| crystal | system | theory | remark | result |
|---|---|---|---|---|
| hexagonal wurtzite Ga0.67Sc0.33N(0001) slab between the Ti-terminated (111) surfaces of two TiC electrodes shorted together | 8 cation planes thick, ordered alloy with zigzag chains of the rarer cation, rock-salt TiC strained to fit the film, single domain, at the interface that the polarization points away from | r2SCAN+rVV10 | not checked against measurements; the electrode is strained by up to 6.3%; an interface reacted | d(outermost film cations–first electrode plane) 2.47 Å; rumpling of the electrode's first atomic plane 0.08 Å; Bader charge summed over the near half of the electrode, per interface area 10.42 e/nm²; average atoms-in-molecules (AIM) charge q(N) of the film's outermost nitrogen -1.67 e; maximum height of the film's N atoms above its outermost cation plane 1.22 Å |
| slab of Pca2_1 Hf0.5Zr0.5O2(111) in contact on both sides with the (111) surface of short-circuited rhodium electrodes | 6 cation planes thick, ordered alloy, fcc Rh strained to fit the film, abrupt single-domain model, polarization counted from cubic fluorite, with 1/2 N added for each outermost cation at its top interface, polarized away from the top interface, at the interface that the polarization points toward | r2SCAN+rVV10 | not checked against measurements | d(outermost film cations–first electrode plane) 2.77 Å; rumpling of the electrode's first atomic plane 0.18 Å; Bader charge summed over the near half of the electrode, per interface area -0.88 e/nm²; average atoms-in-molecules (AIM) charge q(O) of the film's outermost oxygen -1.25 e; maximum height of the film's O atoms above its outermost cation plane 0.80 Å |
| polar Pca2_1 Hf0.5Zr0.5O2(001) slab between the (111) faces of two vanadium electrodes shorted together | 8 cation planes thick, ordered alloy, bcc V strained to fit the film, abrupt single-domain model, polarization counted from cubic fluorite, at the interface that the polarization points away from | r2SCAN+rVV10 | not checked against measurements; an electrode reconstructed | d(outermost film cations–first electrode plane) 2.21 Å; rumpling of the electrode's first atomic plane 0.39 Å; Bader charge summed over the near half of the electrode, per interface area 4.81 e/nm²; average atoms-in-molecules (AIM) charge q(O) of the film's outermost oxygen -1.34 e; maximum height of the film's O atoms above its outermost cation plane 1.95 Å |
| shorted capacitor of wurtzite Al0.67Sc0.33N (0001) on Al(111) and under Ru(0001) | 8 cation planes thick, ordered alloy with zigzag chains of the rarer cation, fcc Al and hcp Ru strained to fit the film, abrupt single-domain model, polarized away from the top interface, at the interface that the polarization points away from | r2SCAN+rVV10 | not checked against measurements | d(outermost film cations–first electrode plane) 2.55 Å; rumpling of the electrode's first atomic plane 0.23 Å; Bader charge summed over the near half of the electrode, per interface area 1.85 e/nm²; average atoms-in-molecules (AIM) charge q(N) of the film's outermost nitrogen -1.93 e; maximum height of the film's N atoms above its outermost cation plane 0.82 Å |
| metal-ferroelectric-metal stack of (001)-oriented P4mm BaTiO3 and Pt(001) electrodes at zero bias | 17 cation planes thick, ending in BaO, fcc Pt strained to fit the film, abrupt single-domain model, with La in place of all the outermost cations at its top interface, polarized away from the top interface, reached by spontaneous reversal from the opposite polarity, at the interface that the polarization points away from | r2SCAN+rVV10 | not checked against measurements | d(outermost film cations–first electrode plane) 2.70 Å; rumpling of the electrode's first atomic plane 0.00 Å; Bader charge summed over the near half of the electrode, per interface area -2.49 e/nm²; average atoms-in-molecules (AIM) charge q(O) of the film's outermost oxygen -1.27 e; maximum height of the film's O atoms above its outermost cation plane 0.04 Å |
| shorted capacitor of (0001)-oriented wurtzite-type GaN with (001)-oriented, IrO2-terminated SrIrO3 electrodes | 8 cation planes thick, cubic perovskite SrIrO3 strained to fit the film, single domain, at the interface that the polarization points toward | r2SCAN+rVV10 | not checked against measurements; an electrode reconstructed; an interface reacted | d(outermost film cations–first electrode plane) 2.25 Å; rumpling of the electrode's first atomic plane 1.09 Å; Bader charge summed over the near half of the electrode, per interface area -4.40 e/nm²; average atoms-in-molecules (AIM) charge q(N) of the film's outermost nitrogen -1.59 e; maximum height of the film's N atoms above its outermost cation plane -0.43 Å |
| hexagonal wurtzite Zn0.67Mg0.33O(0001) slab between the Ir-terminated (001) surfaces of two IrAl electrodes shorted together | 8 cation planes thick, ordered alloy with zigzag chains of the rarer cation, CsCl-type IrAl strained to fit the film, abrupt single-domain model, at the interface that the polarization points away from | r2SCAN+rVV10 | not checked against measurements; the electrode is strained by up to 6.2% | d(outermost film cations–first electrode plane) 2.60 Å; rumpling of the electrode's first atomic plane 0.12 Å; Bader charge summed over the near half of the electrode, per interface area 2.64 e/nm²; average atoms-in-molecules (AIM) charge q(O) of the film's outermost oxygen -1.27 e; maximum height of the film's O atoms above its outermost cation plane 0.75 Å |
| a shorted capacitor of polar (Pca21) HfO2 (001) between Mo(110) electrodes | 8 cation planes thick, bcc Mo strained to fit the film, abrupt single-domain model, polarization counted from cubic fluorite, with 1/2 H added for each outermost cation at its top interface, polarized away from the top interface, at the interface that the polarization points away from | r2SCAN+rVV10 | not checked against measurements | d(outermost film cations–first electrode plane) 2.92 Å; rumpling of the electrode's first atomic plane 0.23 Å; Bader charge summed over the near half of the electrode, per interface area 4.69 e/nm²; average atoms-in-molecules (AIM) charge q(H) of the film's outermost hydrogen -0.50 e; average atoms-in-molecules (AIM) charge q(O) of the film's outermost oxygen -1.24 e; maximum height of the film's H atoms above its outermost cation plane 1.93 Å |
| polar Pca2_1 HfO2(001) slab between the (110) faces of two tungsten electrodes shorted together | 8 cation planes thick, bcc W strained to fit the film, abrupt single-domain model, polarization counted from cubic fluorite, with 1/2 O removed and 1/2 N added for each outermost cation at its top interface, polarized toward the top interface, at the interface that the polarization points away from | r2SCAN+rVV10 | not checked against measurements | d(outermost film cations–first electrode plane) 2.77 Å; rumpling of the electrode's first atomic plane 0.25 Å; Bader charge summed over the near half of the electrode, per interface area 3.06 e/nm²; average atoms-in-molecules (AIM) charge q(O) of the film's outermost oxygen -1.26 e; maximum height of the film's O atoms above its outermost cation plane 1.47 Å |
| shorted capacitor with O-ended IrO2(100) electrodes on both sides of monoclinic (P21/c) HfO2 (001) | 8 cation planes thick, clamped to the polar phase's lattice, twofold axis a along the polar phase's long axis, rutile IrO2 strained to fit the film, abrupt single-domain model, at the wider of its two interfaces | r2SCAN+rVV10 | not checked against measurements; the electrode is strained by up to 5.1%; an electrode reconstructed; the film reconstructed here | d(outermost film cations–first electrode plane) 1.77 Å; rumpling of the electrode's first atomic plane 0.81 Å; Bader charge summed over the near half of the electrode, per interface area -1.36 e/nm²; average atoms-in-molecules (AIM) charge q(O) of the film's outermost oxygen -1.15 e; maximum height of the film's O atoms above its outermost cation plane 1.44 Å |
| MoN(0001)/w-Al0.86Sc0.14N(0001)/MoN(0001) junction in short circuit with Mo termination of both electrodes | 8 cation planes thick, ordered alloy with zigzag chains of the rarer cation, NiAs-type MoN strained to fit the film, abrupt single-domain model, at the interface that the polarization points toward | r2SCAN+rVV10 | not checked against measurements | d(outermost film cations–first electrode plane) 2.59 Å; rumpling of the electrode's first atomic plane 0.29 Å; Bader charge summed over the near half of the electrode, per interface area -3.57 e/nm²; average atoms-in-molecules (AIM) charge q(N) of the film's outermost nitrogen -2.31 e; maximum height of the film's N atoms above its outermost cation plane -0.43 Å |
| a shorted capacitor of polar (Pca21) HfO2 (001) between Hf-ended HfN(111) electrodes | 8 cation planes thick, rock-salt HfN strained to fit the film, abrupt single-domain model, polarization counted from cubic fluorite, at the interface that the polarization points away from | r2SCAN+rVV10 | not checked against measurements; the electrode is strained by up to 5.8% | d(outermost film cations–first electrode plane) 2.93 Å; rumpling of the electrode's first atomic plane 0.12 Å; Bader charge summed over the near half of the electrode, per interface area 5.89 e/nm²; average atoms-in-molecules (AIM) charge q(O) of the film's outermost oxygen -1.39 e; maximum height of the film's O atoms above its outermost cation plane 1.62 Å |